Calculated properties

Q: What does DFT-r2SCAN give for intermetallic Ba3Mg2 (P-3m1, No. 164)?
A: The formation energy is 0.02 eV/atom.

Task: estimate the DFT-r2SCAN result for intermetallic TiCuGa2 (P4/mmm, No. 123).
Answer: absorption of a small sphere in water (400 to 700 nm) 13 μm²/μm³ and absorption of a small sphere in water (700 to 1350 nm) 6.6 μm²/μm³